DFT results

SnMgSe2 (P4/mmm) by WC => density of states within about 0.4 eV of the Fermi level 0.079 states/eV per atom, highest zone-centre vibration of the computed cell 148.8 cm⁻¹
CaF2-type CoSi2, Zn dopant on a Co site, substitution level 1/8 by r2SCAN => density of states within about 0.4 eV of the Fermi level 0.234 states/eV per atom
ordered Ge0.5Si0.5O2(110) surface (C2221), 10.2 Å thin film by MACE-MPA-0 (machine-learned potential) (remark: doubtful: a label or description may not fit the structure that was computed) => surface energy 1.06 J/m²
Sn2AsPCl2 (Pm) by HSE06+D3(BJ)-ATM => calculated smallest direct gap 2.277 eV
La2Ni2In (P4/mbm), (100) surface, 11.3 Å film by r2SCAN => density of states within about 0.2 eV of the Fermi level 0.742 states/eV per atom
BaScGeSi, (010) film, about 8 Å thick (on the ordered crystal's own axes), with Sn for the outermost Ge by PBE => mean distance to the nearest neighbour 2.773 Å, height between the outermost atoms 6.886 Å, distance from a replaced site to the nearest atom of the rest of the film 2.639 Å
L12 Pd3Ni by LDA (remark: doubtful) => net moment 0.32 μB per atom
WHfO4(010) surface (Cmmm), 10.5 Å thin film by RPBE => density of states within about 0.2 eV of the Fermi level 0.720 states/eV per atom
BaPI(010) surface (Cc), 12.7 Å thin film by PBE (remark: doubtful: the cells may differ in a second way, such as a distortion that only some of them made, so their differences needn't come from the stated change) => electron affinity 3.89 eV
1T-HfSe2 (P-3m1), sheet, 4 layers by HSE06@PBE => electron affinity 4.73 eV
Nb4C3(11-20) surface (R-3m), 7.8 Å thin film by PBEsol => mean distance to the nearest neighbour 2.095 Å, distance between the film's outermost nuclei 6.275 Å, shortest distance between two atoms 2.032 Å
PtWTe4 (P21/m) by PET-OMat-S (machine-learned potential) (remark: doubtful: it includes the strain energy of another functional's geometry) => energy of formation -0.15 eV per atom
PbSnSi4Ge6(010) surface (Cm), 6.1 Å thin film by r2SCAN => calculated band gap 0.00 eV
ordered In0.4Ga0.6As0.6Sb0.4 (P1), Si dopant on a Sb site (next to 1 Ga and 3 In), substitution level 1/6 by LDA => calculated gap between filled and empty levels 0.000 eV
2H-Si0.5Ge0.5(11-20) surface, H-terminated 11.9 Å slab by r2SCAN => surface energy relative to the bulk and H2 molecules 0.248 J/m²
W2Ta(001) surface (Fmmm), 20.3 Å thin film by r2SCAN => density of states within about 0.2 eV of the Fermi level 0.519 states/eV per atom
ordered Sn0.25Si0.75O2 (P2) by PBEsol => shear modulus (Hill average) 151.2 GPa, Young's modulus (Hill average) 382.7 GPa, highest zone-centre vibration of the computed cell 860.5 cm⁻¹, energy of mixing from SnO2 and SiO2 in the Pbcn structure 76.87 meV/atom, Poisson's ratio (Hill average) 0.266, longitudinal speed of sound in a polycrystal 9.483 km/s
ScInAl2O6 (R3) by PBEsol (remark: doubtful) => hole mass (harmonic mean over directions) 1.993 m_e
ordered Ta0.5Nb0.5Ru (P4/mmm) by PBEsol => density of states within about 0.2 eV of the Fermi level 0.852 states/eV per atom, mean Fermi velocity 4.033 10⁵ m/s
ordered Cd0.5Zn0.5S0.5Se0.5 (Pmm2), neutral Se antisite on the S site, 32-atom supercell at +0.75% (100) epitaxial strain, {100} in tetragonal indexing by PBEsol => mean outward shift of the defect site's first shell of neighbours 0.090 Å, largest shift of a host atom 0.096 Å
HfSSe (P3m1) by HSE06@PBE => calculated smallest direct gap 2.498 eV
GaLiS2(110) surface (I-42d), 6.0 Å thin film by PBE => ionization potential 6.16 eV
ZnAs(010) surface (Pbca), 7.3 Å thin film by PBE => calculated smallest direct gap 1.186 eV
AlCuNiAg(110) surface (P4mm), 4.1 Å thin film by r2SCAN (remark: doubtful: it includes the strain energy of another functional's geometry) => surface energy 1.43 J/m²
tetragonal perovskite HfSrO3(100) surface, 8.6 Å thin film by PBEsol => electron affinity 2.33 eV
CSi3 (P3m1), neutral Si vacancy (next to 1 C), cell size N_atoms = 36 by PBEsol => density of states within about 0.4 eV of the Fermi level 0.182 states/eV per atom
ZnCd2S2Se (P3m1) by Stillinger-Weber (force field) => volume 24.2 Å³ per atom
Ge4Si (C2/m), (100) surface, 5.7 Å film, hydrogen-capped by PBE (remark: doubtful: the cell's symmetry or starting geometry may have kept it from a lower structure) => calculated band gap 1.62 eV [expt.: bulk Ge0.8Si0.2 (alloy, Fd-3m): band gap = 0.86 eV (single crystal)]
ordered CdS0.8Se0.2 (R3m), neutral interstitial O atom, 30-atom supercell, referenced to the pure elements by r2SCAN => defect formation energy 0.13 eV
AlIn2P2As(11-20) surface (P3m1), 8.3 Å thin film by r2SCAN+D3(BJ) (remark: doubtful: it includes the strain energy of another functional's geometry) => surface energy 0.86 J/m²
Ag6AuPd (P4/mmm), neutral Ag antisite on the Au site, 32-atom supercell, referenced to the pure elements by WC (remark: doubtful: it includes the strain energy of another functional's geometry) => defect formation energy 0.16 eV
chalcopyrite MgGeP2 by HSE06@PBE => calculated widest gap near the Fermi level 2.111 eV, calculated gap between filled and empty levels 2.111 eV [expt.: MgGeP2 (sphalerite, F-43m): band gap = 2.0 eV]